First-principles data

compound  case  method  remark  result
clean (0001) surface of ruthenium  band of the antisymmetric N-H stretch of NH2 bonded to N and Ru (one mode per cell) at the reacting site after the step N2H4 → NHNH2* + H* (N2H4 dissociates at a bond to H), 1.0 nm² cell  r2SCAN+rVV10  not checked against measurements; the product may have lower forms  surface-normal component of the infrared intensity per cell 0.0 km/mol
the aqueous cleavage of the Si-O bond of Si(OH)F2-OSiH3 (a cluster model of SiO2) by H3PO4 with H3O⁺  3 further explicit waters, etchant at 1 mol/L, its parts already together, associative path  ωB97M-V/C-PCM//B3LYP-D4  this method missed its lab check  Gibbs free energy of the reactant complex relative to the separated reactants at 25 °C 34.7 kJ mol⁻¹; relative Gibbs energy of TS1 (Si-O formation, 25 °C, separated reactants taken as zero) 40.5 kJ mol⁻¹; ΔG for forming the first intermediate, an adduct, from the separate reactants at 25 °C 30.9 kJ mol⁻¹; Gibbs free energy change from the isolated reactants to the second transition state (hydrogen transfer) at 25 °C 69.4 kJ mol⁻¹; Gibbs energy ΔG of the 2nd intermediate (addition complex) relative to the infinitely separated reactants at 25 °C 56.6 kJ mol⁻¹; TS3 free energy vs. free reactants (Si-O bond rupture, 25 °C) 59.4 kJ mol⁻¹